{"compound": "CaBiO₃", "space_group": "R3", "method": "GGA-PBEsol", "Debye temperature from elastic constants [K]": 344.7}